Computed values

When SrMg4Ga4 [P42/nmc] is calculated with r2SCAN, the volume-specific absorption cross-section σ_abs/V of a small sphere in H₂O (400–700 nm) is 11 μm²/μm³ and the volume-specific absorption cross-section σ_abs/V of a small sphere in H₂O (700–1350 nm) is 3.3 μm²/μm³.
When Ca2Zn4In3Ga [P-4m2, tetragonal] is calculated with r2SCAN, the Vzz at the Ca nucleus is 1.18 ×10²¹ V/m², the quadrupole asymmetry parameter for calcium is 0.09, the magnitude of the Ca quadrupole coupling constant is 1.16 MHz, the highest Ca NQR frequency is 0.248 MHz, the Vzz at the Ga nucleus is -4.30 ×10²¹ V/m² and the quadrupole asymmetry parameter for gallium is 0.00.
When Mn2CuSn2 [Pmma] is calculated with r2SCAN (remark: metallic, and in good metals electrons carry most of the heat), the bulk/shear modulus ratio is 1.84, the P-wave velocity VP is 4.12 km s⁻¹, the transverse wave speed cT is 2.31 km s⁻¹, the average sound velocity is 2.58 km s⁻¹, the θD is 294 K and the minimum phonon thermal conductivity is 0.72 W m⁻¹ K⁻¹.
We ran HSE06 on Rb3PbNi2F9 [P-3m1, trigonal] and found that its calculated bandgap energy is 5.61 eV.
We ran r2SCAN on MgNiPdAl [F-43m, cubic] and found that its average Bader volume per Mg atom is 5.0 Å³, its average Bader volume per Ni atom is 17.9 Å³, its average Bader volume per Pd atom is 23.9 Å³ and its average Bader volume per Al atom is 8.3 Å³.
We ran HSE06 on M-europium orthotantalate and found that its calculated bandgap energy is 3.39 eV.
When InSbTe2 [P2_1/m, monoclinic] is calculated with r2SCAN+rVV10, the real dielectric function ε1(633 nm) is -4.2 and the ε2 at 633 nm is 17.
When Sm2Zn6Ge3 [P-62m, hexagonal] is calculated with r2SCAN, the ρλ product along the least favorable axis is 72.6 ×10⁻¹⁶ Ω m².